{"compound": "pyrite-type GeN2(210) surface", "system": "terminated by half a plane of N over half a plane of Ge, half a plane of N and N, from the bulk band edges", "method": "DFT-HSE06", "ionisation energy [eV]": 6.30}
{"compound": "Ti3Ni4Sb4(101) surface", "space_group": "I-42m, no. 121", "system": "terminated by Ni over TiSb and Ni, from the bulk band edges", "method": "DFT-r2SCAN", "ionisation energy [eV]": 4.54}
{"compound": "Ca3NiMnO6", "space_group": "R-3c", "system": "(10-11) surface, ending in O over CaNi, from the bulk band edges", "method": "r2SCAN+U", "ionisation energy [eV]": 5.10}
{"compound": "SrHo2S4(100) surface", "space_group": "Pnma, no. 62", "system": "terminated by Sr over S, from the bulk band edges", "method": "DFT-r2SCAN", "remark": "4f levels left out", "ionisation energy [eV]": 4.87}
{"compound": "clinopyroxene MgGeO3", "space_group": "C2/c", "system": "(001) surface, ending in O over 2 O, from the bulk band edges", "method": "DFT-HSE06", "ionisation energy [eV]": 8.28}
{"compound": "TaS4", "space_group": "C2/c", "system": "(11-1) surface, ending in 3 S over S, from the bulk band edges", "method": "r2SCAN+rVV10", "ionisation energy [eV]": 4.53}
{"compound": "Gd2ZnO4(001) surface", "space_group": "C2/m, no. 12", "system": "terminated by O over Gd, from the bulk band edges", "method": "DFT-r2SCAN", "ionisation energy [eV]": 6.13}
{"compound": "SiSeS(001) surface", "space_group": "C2/m, no. 12", "system": "terminated by Se over S, from the bulk band edges", "method": "DFT-HSE06", "ionisation energy [eV]": 6.35}
{"compound": "Ag2GeTe2Se", "space_group": "Cmc21", "system": "(110) surface, ending in GeTeSe over Ag, from the bulk band edges", "method": "r2SCAN+rVV10", "ionisation energy [eV]": 5.18}
{"compound": "C12H12BIN8Pb(011) surface", "space_group": "P-1, no. 2", "system": "terminated by I (out of CNH3I) over H, Pb, C (out of C2H), N, half a plane of H, CH (out of C2H), NH, C, C2N, CNH3 (out of CNH3I) and CH, from the bulk band edges", "method": "DFT-HSE06", "ionisation energy [eV]": 5.71}
{"compound": "BaMnB2O5(11-1) surface", "space_group": "P21/c, no. 14", "system": "terminated by half a plane of Ba over O, from the bulk band edges", "method": "r2SCAN+U", "ionisation energy [eV]": 3.56}
{"compound": "Cs2Mn3Te4", "space_group": "Ibam", "system": "(010) surface, ending in Mn over CsTe2, from the bulk band edges", "method": "DFT-HSE06", "ionisation energy [eV]": 5.69}
{"compound": "BiB2O4F(2-1-11) surface", "space_group": "P32, no. 145", "system": "terminated by O over O and O, from the bulk band edges", "method": "DFT-r2SCAN", "ionisation energy [eV]": 7.36}
{"compound": "NaCrF6(101) surface", "space_group": "Pnma, no. 62", "system": "terminated by 2 F (out of 3 F) over F, F (out of 3 F) and Cr, from the bulk band edges", "method": "r2SCAN+U", "ionisation energy [eV]": 9.13}
{"compound": "Mg3Nb2O8(110) surface", "space_group": "Cmce, no. 64", "system": "terminated by O over half a plane of O and MgNbO, from the bulk band edges", "method": "DFT-HSE06", "ionisation energy [eV]": 9.21}
{"compound": "half-Heusler TiPtSn", "space_group": "F-43m", "system": "(111) surface, ending in Sn over Pt, from the bulk band edges", "method": "DFT-HSE06", "ionisation energy [eV]": 4.56}
{"compound": "BaZnF4(100) surface", "space_group": "Cmc21, no. 36", "system": "terminated by BaZnF4 over BaZnF4, from the bulk band edges", "method": "DFT-HSE06", "ionisation energy [eV]": 7.80}
{"compound": "chalcopyrite CuGaTe2(101) surface", "system": "terminated by Te over Ga, from the bulk band edges", "method": "r2SCAN+rVV10", "ionisation energy [eV]": 4.82}
{"compound": "PtGaTaO6(100) surface", "space_group": "P42nm, no. 102", "system": "terminated by 3 O over PtGaTa, from the bulk band edges", "method": "DFT-HSE06", "ionisation energy [eV]": 8.65}
{"compound": "Ca3Ga2P4", "space_group": "C2/c", "system": "(110) surface, ending in P over Ga, from the bulk band edges", "method": "DFT-r2SCAN", "ionisation energy [eV]": 3.91}
{"compound": "Cs2MnBr4(100) surface", "space_group": "Pnma, no. 62", "system": "terminated by Cs over 2 Br, Br, Mn and Cs, from the bulk band edges", "method": "r2SCAN+U+rVV10", "ionisation energy [eV]": 6.09}
{"compound": "ZnInGaO4(010) surface", "space_group": "Cmcm, no. 63", "system": "terminated by 2 O over ZnGa, from the bulk band edges", "method": "DFT-r2SCAN", "ionisation energy [eV]": 8.23}
{"compound": "DyPtSb", "space_group": "F-43m", "system": "(311) surface, ending in Dy over Sb, from the bulk band edges", "method": "DFT-HSE06", "remark": "4f levels left out", "ionisation energy [eV]": 2.90}
{"compound": "Sc7V9O24(10-1) surface", "space_group": "P1, no. 1", "system": "terminated by O over VO, from the bulk band edges", "method": "DFT-HSE06", "ionisation energy [eV]": 4.90}
{"compound": "Y2CuFeO6", "space_group": "P21/c", "system": "(11-3) surface, ending in O over 3 O, from the bulk band edges", "method": "r2SCAN+U", "ionisation energy [eV]": 6.24}
{"compound": "orthorhombic BeSiN2", "space_group": "Pna21", "system": "(110) surface, ending in BeN over BeN and SiN, from the bulk band edges", "method": "DFT-HSE06", "ionisation energy [eV]": 8.27}
{"compound": "Sr4As2Te", "space_group": "Fd-3m", "system": "(111) surface, ending in half a plane of As over Te, from the bulk band edges", "method": "r2SCAN+rVV10", "ionisation energy [eV]": 4.93}
{"compound": "C9H7AgBF4N7(001) surface", "space_group": "P21/m, no. 11", "system": "terminated by 2 F over B, from the bulk band edges", "method": "r2SCAN+rVV10", "ionisation energy [eV]": 6.30}
{"compound": "BeCdGe2P4(001) surface", "space_group": "I-4, no. 82", "system": "terminated by half a plane of P over BeGe, from the bulk band edges", "method": "DFT-HSE06", "ionisation energy [eV]": 5.94}
{"compound": "ScAs3S6(10-1) surface", "space_group": "P21/m, no. 11", "system": "terminated by As over S and S, from the bulk band edges", "method": "r2SCAN+rVV10", "ionisation energy [eV]": 5.14}
{"compound": "In7GaO12(001) surface", "space_group": "C2/c, no. 15", "system": "terminated by InO2 over InGaO2, from the bulk band edges", "method": "DFT-HSE06", "ionisation energy [eV]": 7.03}
{"compound": "K2Na2IrO4(10-2) surface", "space_group": "P21/c, no. 14", "system": "terminated by K over Na, from the bulk band edges", "method": "DFT-HSE06", "ionisation energy [eV]": 2.90}